Calculated properties

Calculations on H2 adsorbed on amorphous HfO2 with 6.7 OH per nm², carrying the product of O-H* + MoO2Br2 → O-MoO2Br* + HBr (1.19 nm² cell) with transition-state theory on r2SCAN+rVV10 (remark: not checked against measurements; one patch of a glass that a learned potential made) yield an Arrhenius activation energy of molecular desorption at 250 °C of 0.04 eV, a log10 A (s⁻¹), molecular desorption, 250 °C of 13.1, a base-10 logarithm of the rate constant for desorption of the intact molecule in s⁻¹ at 150 °C of 12.6, a base-10 logarithm of the rate constant for desorption of the intact molecule in s⁻¹ at 250 °C of 12.7, a base-10 logarithm of the rate constant for desorption of the intact molecule in s⁻¹ at 350 °C of 12.7 and a base-10 logarithm of the rate constant for desorption of the intact molecule in s⁻¹ at 450 °C of 12.7.
Calculations on bis(1-dimethylamino-2-propoxo)nickel adsorbed on a full inhibitor layer of (dimethylamino)trimethylsilane (bound by SiMe3(NMe2) + H* → SiC3H9* + C2H7N; 2.8 per nm²), less one molecule per cell, on amorphous SiO2 with 4.1 OH per nm² (1.45 nm² cell) with transition-state theory on r2SCAN+rVV10 (remark: not checked against measurements; one patch of a glass that a learned potential made; the slab has a lower form; with estimated vibrations) yield an Arrhenius activation energy of molecular desorption at 250 °C of 0.82 eV, a log10 A (s⁻¹), molecular desorption, 250 °C of 19.0, a base-10 logarithm of the rate constant for desorption of the intact molecule in s⁻¹ at 150 °C of 9.2, a base-10 logarithm of the rate constant for desorption of the intact molecule in s⁻¹ at 250 °C of 11.1 and a base-10 logarithm of the rate constant for desorption of the intact molecule in s⁻¹ at 350 °C of 12.3.